Computed values

## α-cristobalite SiO2(101) with 4.9 single silanols per nm², band of the Hf-O stretch of OH bonded to Hf (mixed with the bend of OH bonded to Hf; the 3rd highest in wavenumber of 3 such; 2 modes per cell) at the reacting site before the step Hf-O-H* + SiCl4 → Hf-O-SiCl3* + HCl (earlier: HfCl4 binds at O-H and loses Cl as HCl, then H2O replaces the grafted group's Cl with OH, releasing HCl (three times)), 1.6 nm² cell
PBEsol results
remark: not checked against measurements; rough, from few k-points
infrared intensity (per cell, summed over both in-plane directions): 410 km/mol

## H/Si(001)-(2×1) (fully covered apart from the reacting sites), band of the Si-Cl stretch of Cl bonded to Si (one mode per cell) at the reacting site before the step Cl* + H* → HCl(g) (with one atom from each of two neighbouring top atoms that aren't dimerised (SiH-Cl and GeH-H); each site atom also has an outer H), A$_{cell}$ = 2.4 nm²
r2SCAN+rVV10 results
remark: not checked against measurements
infrared intensity (per cell, field normal to the surface): 24 km/mol